DFT results

Task: estimate the r²SCAN result for Pt2Fe (No. 194).
Answer: site-resolved magnetic moment (Fe) 3.39 μB

Q: What does r²SCAN give for In5Ir3La2 (No. 36)?
A: The orbital-resolved DOS at EF for La 5d (eV⁻¹ per La atom) is 0.60, the orbital-resolved DOS at EF for La 4f (eV⁻¹ per La atom) is 0.086, the orbital-resolved DOS at EF for Ir 5d (eV⁻¹ per Ir atom) is 0.44, the orbital-resolved DOS at EF for In 5s (eV⁻¹ per In atom) is 0.045 and the orbital-resolved DOS at EF for In 5p (eV⁻¹ per In atom) is 0.38.

Task: estimate the r²SCAN result for Zn12Ir5Sr2 (No. 166).
Answer: Drude plasma frequency 2.34 eV, rms electron group velocity at EF 2.47 ×10⁵ m/s, product of resistivity and mean free path 23.9 ×10⁻¹⁶ Ω m², smallest principal plasma frequency 2.10 eV, maximum plasma frequency 2.76 eV and ρ0λ along the best axis 17.5 ×10⁻¹⁶ Ω m²

Task: estimate the r²SCAN result for Sr6Pt2N (P21/c).
Answer: mean atoms-in-molecules (AIM) charge on Sr 1.16 e, mean atoms-in-molecules (AIM) charge on Pt -2.48 e and mean atoms-in-molecules (AIM) charge on N -2.00 e

Task: estimate the r2SCAN+rVV10 result for Sn-119 Mossbauer data on Bi2Sn3 (No. 71).
Answer: average Mössbauer isomer shift (IS) referenced to CaSnO3 or SnO2 2.76 mm/s

Task: estimate the r²SCAN result for RbGdW2O8 (C2/c).
Answer: Pugh ratio (K/G) 2.16, speed of longitudinal sound waves 4.64 km s⁻¹, transverse speed of sound 2.49 km s⁻¹, average elastic wave velocity vm 2.78 km s⁻¹, Debye temperature 346 K and minimum phonon thermal conductivity 0.94 W/m-K

Task: estimate the r²SCAN result for CrNi12Ga3 (P4/mmm).
Answer: formation energy -0.2 eV atom⁻¹

Q: What does r2SCAN+rVV10 give for K3HCl2 (P-3m1)?
A: The conduction-band effective mass is 0.49 m0.